Computed values

PBE gives Cu2Pt (No. 12) a unit cell dimension a of 8.225 Å, a lattice parameter b of 3.833 Å, a c-axis length of 5.272 Å, a theoretical density of 13.40 g/cm3, an avg. NN distance rNN of 2.604 Å and a conventional unit cell angle β of 106.1 degrees.